Calculated properties

| formula | theory | remark | result |
|---|---|---|---|
| ruthenium dioxide (100)/thorium dioxide (110) | r2SCAN+rVV10 with HSE06 band edges | this method failed a lab check: a barrier's change between two metals on one substrate | Schottky barrier height for electrons 3.64 eV; Schottky barrier height for holes 2.39 eV |
| Ti₃AlN(110)/c-BN(110) | r2SCAN+rVV10 with HSE06 band edges | this method failed a lab check: a barrier's change between two metals on one substrate | Schottky barrier height for electrons 2.94 eV; Schottky barrier height for holes 2.85 eV |
| monolayer gallium telluride supported on hafnium ditelluride | r2SCAN+rVV10 with HSE06 band edges | this method failed a lab check: a barrier's change between two contacts, against spectra | Schottky barrier height for electrons 1.27 eV; Schottky barrier height for holes 0.854 eV |
| Ti5Si3 on InGaAs2(001) | r2SCAN with HSE06 band edges | this method failed a lab check: a barrier's change between two contacts on one III–V crystal; this method failed a lab check: a barrier's change between two nitrides or other such compounds on Si or Ge | Schottky barrier height for electrons -0.00414 eV; Schottky barrier height for holes 0.523 eV |
| scandium monosilicide in contact with silicon(110) | r2SCAN with HSE06 band edges | this method failed a lab check: a barrier's change between two nitrides or other such compounds on Si or Ge | Schottky barrier height for electrons 0.433 eV; Schottky barrier height for holes 0.686 eV |
| I4/mmm In(101) on Ia-3 Lu2O3(110), fit 2 | r2SCAN+rVV10 with HSE06 band edges | this method failed a lab check: a barrier's change between two metals on one substrate | Schottky barrier height for electrons 1.77 eV; Schottky barrier height for holes 3.94 eV |
| Fm-3m Au(100) on Fm-3m NaI(100) | r2SCAN+rVV10 with HSE06 band edges | this method failed a lab check: a barrier's change between two metals on one substrate | Schottky barrier height for electrons 2.49 eV; Schottky barrier height for holes 1.98 eV |
| amorphous Si₀.₈Al₀.₂O₁.₉/4H-SiC heterojunction | r2SCAN with hybrid band edges | a learned potential made the glass; this method failed a lab check: barrier for electrons | CBO (Si₀.₈Al₀.₂O₁.₉ minus 4H-SiC) 2.55 eV |
| titanium diboride (0001)/aluminum nitride (101̄0), lattice match 3 | r2SCAN+rVV10 with HSE06 band edges | this method failed a lab check: a barrier's change between two metals on one substrate | Schottky barrier height for electrons 2.36 eV; Schottky barrier height for holes 3.29 eV |
| Hf₃Si₂(110)/calcium oxide (100), lattice match 2 | r2SCAN+rVV10 with HSE06 band edges | this method failed a lab check: a barrier's change between two metals on one substrate | Schottky barrier height for electrons 1.14 eV; Schottky barrier height for holes 4.17 eV |
| P63/mmc TaS2(0001) on P63mc GaN(0001)B, fit 3 | r2SCAN+rVV10 with HSE06 band edges | this method failed a lab check: a barrier's change between two metals on one substrate | Schottky barrier height for electrons 2.77 eV; Schottky barrier height for holes 0.428 eV |
| monolayer molybdenum diselenide supported on tantalum disulfide | r2SCAN+rVV10 with HSE06 band edges | this method failed a lab check: a barrier's change between two contacts, against spectra | Schottky barrier height for electrons 1.76 eV; Schottky barrier height for holes 0.0444 eV |
| iron(110)/calcium oxide (100), lattice match 2 | r2SCAN+rVV10 with HSE06 band edges | this method failed a lab check: a barrier's change between two metals on one substrate | Schottky barrier height for electrons 2.72 eV; Schottky barrier height for holes 2.59 eV |
| monolayer molybdenum disulfide supported on bismuth(011̄2) | r2SCAN+rVV10 with HSE06 band edges | this method failed a lab check: a barrier's change between two contacts, against spectra | Schottky barrier height for electrons 0.372 eV; Schottky barrier height for holes 1.71 eV |
| Fm-3m CoSi2(111) on Fm-3m NaH(100) | r2SCAN+rVV10 with HSE06 band edges | this method failed a lab check: a barrier's change between two metals on one substrate | Schottky barrier height for electrons 1.81 eV; Schottky barrier height for holes 3.09 eV |
| Im-3m Fe(100) on Pnma CaSnO3(010) | r2SCAN+rVV10 with HSE06 band edges | this method failed a lab check: a barrier's change between two metals on one substrate | Schottky barrier height for electrons 1.12 eV; Schottky barrier height for holes 3.09 eV |
| ditungsten carbide (101)/germanium(111) | r2SCAN+rVV10 with HSE06 band edges | this method failed a lab check: a barrier's change between two metals on one substrate | Schottky barrier height for electrons 0.517 eV; Schottky barrier height for holes 0.154 eV |
| Im-3m Mo(110) on Pm-3m SrTiO3(110) | r2SCAN+rVV10 with HSE06 band edges | this method failed a lab check: a barrier's change between two metals on one substrate | Schottky barrier height for electrons 0.141 eV; Schottky barrier height for holes 3.19 eV |
| iridium oxide (100)/rhombohedral lanthanum aluminate (101̄4) | r2SCAN+rVV10 with HSE06 band edges | this method failed a lab check: a barrier's change between two metals on one substrate | Schottky barrier height for electrons 2.46 eV; Schottky barrier height for holes 2.78 eV |
| Fm-3m TiN(100) on Cmc21 BaZnF4(110), fit 2 | r2SCAN+rVV10 with HSE06 band edges | this method failed a lab check: a barrier's change between two metals on one substrate | Schottky barrier height for electrons 1.37 eV; Schottky barrier height for holes 5.80 eV |
| Fm-3m Au(110) on Fm-3m RbI(110), fit 4 | r2SCAN+rVV10 with HSE06 band edges | this method failed a lab check: a barrier's change between two metals on one substrate | Schottky barrier height for electrons 2.06 eV; Schottky barrier height for holes 2.54 eV |
| vanadium aluminum carbide (0001)/tin(IV) fluoride (001) | r2SCAN+rVV10 with HSE06 band edges | this method failed a lab check: a barrier's change between two metals on one substrate | Schottky barrier height for electrons -0.00242 eV; Schottky barrier height for holes 5.55 eV |
| P63/mmc Ti(0001) on Fm-3m K2O(111) | r2SCAN+rVV10 with HSE06 band edges | this method failed a lab check: a barrier's change between two metals on one substrate | Schottky barrier height for electrons 2.56 eV; Schottky barrier height for holes 0.652 eV |
| YGe₃(001)/boron arsenide (111)A, lattice match 2 | r2SCAN+rVV10 with HSE06 band edges | this method failed a lab check: a barrier's change between two metals on one substrate | Schottky barrier height for electrons 1.28 eV; Schottky barrier height for holes 0.474 eV |